[LAK on r²SCAN geometries] amorphous oxide with a metal composition of In:Ga:Zn = 1:1:2, In atom (bonded to 5 O; 2.84 Å from the defect) at interstitial H (charge +1; as a hydroxyl; nearest metals Ga at 2.4 Å, Ga at 2.6 Å, In at 2.8 Å, Zn at 3.1 Å and In at 3.3 Å) (remark: such values missed their lab check, which had only other elements; a learned potential made the glass): C_Q(¹¹⁵In) = 292 MHz